## AgBS<sub>2</sub> (I-42d, no. 122), -3% biaxial strain parallel to (001)
PBEsol on HSE06 bands + SOC results
remark: doubtful
mean mobility of electrons over crystal directions at 300 K: 341.4 cm² V⁻¹ s⁻¹
average electron mobility in the strained plane at 300 K: 339.5 cm² V⁻¹ s⁻¹
300 K electron mobility, perpendicular to the plane of strain: 345.1 cm² V⁻¹ s⁻¹
hole mobility μ<sub>h</sub> at 300 K (averaged over directions): 80.13 cm² V⁻¹ s⁻¹
average μ<sub>h</sub> in the strain plane at 300 K: 91.07 cm² V⁻¹ s⁻¹
mobility of holes along the normal to the strained plane at T = 300 K: 58.23 cm² V⁻¹ s⁻¹

## HfSn<sub>2</sub>S<sub>4</sub>Se<sub>2</sub> (Cm, no. 8), -2.4% biaxial strain parallel to (001)
r²SCAN+D3(BJ) results
volume per atom: 23.3 A^3/atom

## Au<sub>2</sub>CdGeSeSTe<sub>2</sub> (Cm, no. 8)
HSEsol results
calculated minimum direct band gap: 0.613 eV

## Al<sub>5</sub>AsSb<sub>4</sub> (I-4, no. 82)
r²SCAN results
calculated band gap: 1.53 eV

## Cd<sub>3</sub>Zn<sub>2</sub>Se<sub>2</sub>Te<sub>3</sub> (Imm2, no. 44)
DFT-LDA results
calculated minimum direct band gap: 0.549 eV

## Mg<sub>2</sub>Hg<sub>2</sub>Se<sub>3</sub>Te (P3m1, no. 156), -1% biaxial strain parallel to (0001)
GW (G0W0 from HSE06) results
calculated band gap: 1.08 eV

## SnGe3 (Cmcm)
PET-MAD-S 1.6 (machine-learned potential) results
volume per atom: 26.0 A^3/atom

## SrPd<sub>3</sub>Au<sub>2</sub> (P6/mmm, no. 191)
GGA-PBEsol results
electron-phonon resistivity at 300 K: 17.3 μΩ cm